Task: estimate the r2SCAN result for Sb₃O₄F in P2₁/c, no. 14.
Answer: energy of formation -1.60 eV/atom

Q: What does r2SCAN+rVV10 give for the (110) surface of C18H12Dy2O14 in P-1 (ending in H (out of HO) over O (out of HO), half a plane of H, H (out of HO), O (out of HO) and 2 C)?
A: The outer atoms move out from slab middle (H) is -0.17 Å.

Task: estimate the r2SCAN with HSE06 band edges result for interstitial H in Th2S5 in Pbcn.
Answer: zero phonon line (hole capture at charge -1) 1.41 eV, relaxation energy (hole capture at charge -1) 1.13 eV, mean phonon energy (hole capture at charge -1) 22 meV, lower bound on the Huang Rhys factor (hole capture at charge -1) 52.3 and classical barrier to nonradiative capture (hole capture at charge -1) 0.02 eV

Task: estimate the r2SCAN with HSE06 band edges result for a substitutional carbon impurity at the oxygen site (C_O) in tetragonal BaO₂ (chemical potentials set by the host's decomposition products).
Answer: formation energy with Fermi level in mid gap 5.26 eV